* Ag2CuSn (P21/m), +1% uniaxial strain along [001]: DFT (PBEsol) longest distance from Cu to its first shell of neighbours 3.056 Å, mean transverse strain -0.405 %